Within r²SCAN+rVV10//rev-vdW-DF2, the Mo(CH₂CHCH₂)₄/H₂O₂ process for Mo, Mo(CH₂CHCH₂)₄(g) + 12 H₂O₂(g) → Mo(s) + 12 CO₂(g) + 22 H₂(g) (remark: this method missed its lab check, putting depositions too far uphill) is found to have an electronic reaction energy of -30.51 eV, a reaction free energy with each gas at 1 bar (200 °C) of -46.66 eV, a reaction free energy with each gas at 1 bar (300 °C) of -49.16 eV and a reaction free energy with each gas at 1 bar (400 °C) of -51.69 eV.

Within RPBE//rev-vdW-DF2, the reaction Ru(C6H6)(chd)(g) + 6 N2H4(g) → Ru(s) + 12 HCN(g) + 13 H2(g) (chd: 1,3-cyclohexadiene) (remark: this method missed its lab check, putting depositions too far uphill) is found to have an electronic reaction energy of 11.00 eV, a reaction free energy with each gas at 1 bar (200 °C) of -4.90 eV, a reaction free energy with each gas at 1 bar (300 °C) of -7.45 eV and a reaction free energy with each gas at 1 bar (400 °C) of -10.05 eV.